{"formula": "amorphous oxide with a metal composition of In:Ga:Zn = 1:2:1", "case": "O atom (bonded to 3 In and 1 Zn at 1.96 to 2.24 Å), no defects, quench #5", "xc": "LAK on r2SCAN geometries", "remark": "such values missed their lab check; a learned potential made the glass", "nuclear quadrupole coupling constant C_Q of ¹⁷O [MHz]": -1.88}
{"formula": "amorphous In-Zn oxide (In:Zn = 5:1)", "case": "O atom (bonded to 2 In and 2 Zn; 2.55 Å from the defect) at interstitial H (charge +1; as a hydroxyl; nearest metals Zn at 2.5 Å, In at 2.6 Å, In at 2.6 Å, In at 3.0 Å and Zn at 3.2 Å)", "xc": "HSE06 on r2SCAN geometries", "remark": "such values missed their lab check; a learned potential made the glass; the sign means little, as η is near 1", "nuclear quadrupole coupling constant C_Q of ¹⁷O [MHz]": -1.90}
{"formula": "amorphous oxide of In and Ga in the atomic ratio 1:2", "case": "O atom (bonded to 2 In and 1 Ga at 1.89 to 2.13 Å), no defects, quench #7", "xc": "LAK on r2SCAN geometries", "remark": "such values missed their lab check; a learned potential made the glass", "nuclear quadrupole coupling constant C_Q of ¹⁷O [MHz]": 5.23}
{"formula": "amorphous Ga-Zn oxide (Ga:Zn = 1:1)", "case": "O atom (bonded to 2 Ga and 1 Zn at 1.84 to 2.04 Å), defect-free, quenched sample 3", "xc": "r2SCAN with semicore states", "remark": "such values missed their lab check; a learned potential made the glass", "nuclear quadrupole coupling constant C_Q of ¹⁷O [MHz]": 5.51}
{"formula": "amorphous oxide of In and Ga in the atomic ratio 1:5", "case": "O atom (bonded to 3 Ga; 1.98 Å from the defect) at an O vacancy with two H 4.2 and 7.2 Å away (charge +2; as one H on metal and a hydroxyl; the missing O was bonded to 3 Ga; the metals nearest to the vacant site are Ga at 1.9 Å, Ga at 2.2 Å, Ga at 2.3 Å, Ga at 3.0 Å and Ga at 3.0 Å)", "xc": "LAK on r2SCAN geometries", "remark": "such values missed their lab check; a learned potential made the glass", "nuclear quadrupole coupling constant C_Q of ¹⁷O [MHz]": 5.59}
{"formula": "amorphous Ga-Zn oxide (Ga:Zn = 1:5)", "case": "O atom (bonded to 4 Zn; 2.97 Å from the defect) at an O vacancy (charge +2; the missing O was bonded to 1 Ga and 2 Zn; nearest metals Ga at 1.8 Å, Zn at 2.1 Å, Zn at 2.5 Å, Zn at 3.2 Å and Zn at 3.6 Å)", "xc": "LAK on r2SCAN geometries", "remark": "such values missed their lab check; a learned potential made the glass", "nuclear quadrupole coupling constant C_Q of ¹⁷O [MHz]": 3.44}
{"formula": "amorphous In-Ga-Zn oxide (In:Ga:Zn = 2:3:1)", "case": "O atom (bonded to 1 In, 1 Ga and 1 Zn; 3.25 Å from the defect) at an O vacancy with one H 2.6 Å away (charge -1; as H on metal; the missing O was bonded to 3 In; the metals nearest to the vacant site are In at 1.5 Å, In at 2.0 Å, In at 2.3 Å, Ga at 3.1 Å and Zn at 3.2 Å)", "xc": "HSE06 on r2SCAN geometries", "remark": "such values missed their lab check; a learned potential made the glass; metals trap two of the electrons, and in HSE06 such forms are almost never as stable as charge +1", "nuclear quadrupole coupling constant C_Q of ¹⁷O [MHz]": 5.84}
{"formula": "amorphous oxide with a metal composition of In:Ga:Zn = 2:1:1", "case": "O atom (bonded to 3 In and 1 Ga; 3.28 Å from the defect) at an O vacancy holding two H (charge +2; as one H on metal and a hydroxyl; the missing O was bonded to 1 In, 2 Ga and 1 Zn; nearest metals Ga at 1.7 Å, Zn at 2.0 Å, In at 2.2 Å, Ga at 2.9 Å and In at 3.8 Å)", "xc": "LAK on r2SCAN geometries", "remark": "such values missed their lab check; a learned potential made the glass", "nuclear quadrupole coupling constant C_Q of ¹⁷O [MHz]": -3.48}